Simulation summary

[HSE] monoclinic ZrO2 (P21/c), Ir on Zr's site, charge +2, spin 3/2, about C1 symmetry, nucleus: O with 1 Ir at 1.94 Å and 3 Zr at 2.29 to 2.67 Å, 1.94 Å from the atom with the most spin: isotropic ¹⁷O hyperfine coupling a = -6.82 MHz, axial ¹⁷O hyperfine coupling b (A∥ = a + 2b) = 6.88 MHz, quadrupole coupling eQVzz/h of ¹⁷O = -4.54 MHz, field-gradient asymmetry η = 0.51, net spin on the atom (in its Voronoi cell) = 0.235 electrons, net s spin on the atom (in its PAW sphere) = 0.004 electrons
[PBEsol on HSE06 geometries] hafnium oxide (Pca2_1, #29), complex formed by a Ta substitutional on Hf and a H interstitial, charge -1, spin 1/2, about C1 symmetry, nucleus: O with 2 Hf at 2.05 to 2.11 Å, 1 Ta at 2.06 Å and 1 H at 2.28 Å, 2.06 Å from the atom with the most spin (remark: the electron may be partly the host's own): isotropic ¹⁷O hyperfine coupling a = -2.93 MHz, axial ¹⁷O hyperfine coupling b (A∥ = a + 2b) = -5.64 MHz, quadrupole coupling eQVzz/h of ¹⁷O = 2.49 MHz, net spin on the atom (in its Voronoi cell) = 0.056 electrons
[HSE] anatase (titanium dioxide), Mn substitutional on Ti, charge +1, spin 2, about Cs symmetry, nucleus: O with 1 Mn at 1.94 Å and 2 Ti at 2.10 to 2.32 Å, 1.94 Å from the atom with the most spin (remark: a lower, rearranged state exists; a state with opposed spins is lower; the ground state is unsure): isotropic ¹⁷O hyperfine coupling a = -13.9 MHz, axial ¹⁷O hyperfine coupling b (A∥ = a + 2b) = -32.0 MHz, quadrupole coupling eQVzz/h of ¹⁷O = -13.1 MHz, field-gradient asymmetry η = 0.47, net spin on the atom (in its Voronoi cell) = 0.873 electrons, net s spin on the atom (in its PAW sphere) = 0.013 electrons
[HSE] wurtzite ZnO (P63mc), Pd on Zn's site, charge 0, spin 1, about Cs symmetry, nucleus: O with 4 Zn at 1.98 to 2.00 Å, 3.06 Å from the atom with the most spin: isotropic ¹⁷O hyperfine coupling a = -5.30 MHz, axial ¹⁷O hyperfine coupling b (A∥ = a + 2b) = -1.32 MHz, quadrupole coupling eQVzz/h of ¹⁷O = 0.23 MHz, field-gradient asymmetry η = 0.20, net spin on the atom (in its Voronoi cell) = 0.017 electrons, net s spin on the atom (in its PAW sphere) = 0.001 electrons